Simulation summary

ordered ZnS0.25Se0.25Te0.5 in #8, -1.5% uniaxial strain parallel to [010]
functional: LDA
total energy per atom referenced to zero strain: 1.372 meV atom⁻¹
σ (uniaxial, tension positive): -1.244 GPa

Te4Sb3AsCl4 in #8, (001) in-plane biaxial strain of -3%
functional: LDA
total energy per atom referenced to zero strain: 8.452 meV atom⁻¹
⟨σ_∥⟩ (tension positive): -1.603 GPa

scheelite-type scandium orthovanadate, (001) in-plane biaxial strain of -0.75%
functional: SG4
total energy per atom referenced to zero strain: 1.405 meV atom⁻¹
⟨σ_∥⟩ (tension positive): -2.641 GPa

RuNiAgAl2 in #107, (001) in-plane biaxial strain of +1.5%
functional: PET-OMat-S (machine-learned potential)
total energy per atom referenced to zero strain: 4.133 meV atom⁻¹
⟨σ_∥⟩ (tension positive): 3.113 GPa

AgSnGaF6 in #143, (0001) in-plane biaxial strain of +3%
functional: PBEsol
total energy per atom referenced to zero strain: 6.577 meV atom⁻¹
⟨σ_∥⟩ (tension positive): 2.411 GPa

AgCuHgGeSe4 in I-4, -0.5% biaxial strain in the (100) plane
functional: PBEsol
total energy per atom referenced to zero strain: 0.192 meV atom⁻¹
⟨σ_∥⟩ (tension positive): -0.260 GPa

HfZrO4 in Cmmm, +1% biaxial strain in the (100) plane
functional: r²SCAN-L
total energy per atom referenced to zero strain: 3.823 meV atom⁻¹
⟨σ_∥⟩ (tension positive): 5.338 GPa

tetradymite-type Bi2Se2Te, (0001) in-plane biaxial strain of -0.75%
functional: GFN1-xTB (tight binding)
total energy per atom referenced to zero strain: 0.594 meV atom⁻¹
⟨σ_∥⟩ (tension positive): -0.478 GPa

Mo2Si in #140, [100]–[001] shear strain: +5.4%
functional: PET-OMAD-S (machine-learned potential)
total energy per atom referenced to zero strain: 17.61 meV atom⁻¹
shear component of the stress tensor: 7.360 GPa

AgIn2PSe2 in I-4m2, -1% biaxial strain in the (001) plane
functional: optPBE-vdW
total energy per atom referenced to zero strain: 0.944 meV atom⁻¹
⟨σ_∥⟩ (tension positive): -0.527 GPa

ordered Mg0.5Hg0.5S0.25Se0.75 in #156, (10-10) in-plane biaxial strain of -3%
functional: PET-OMAD-S (machine-learned potential)
total energy per atom referenced to zero strain: 9.034 meV atom⁻¹
⟨σ_∥⟩ (tension positive): -1.824 GPa

ordered AlP0.25As0.5Sb0.25 in #160, +1% uniaxial strain parallel to [0001]
functional: PBEsol
total energy per atom referenced to zero strain: 0.863 meV atom⁻¹
σ (uniaxial, tension positive): 1.198 GPa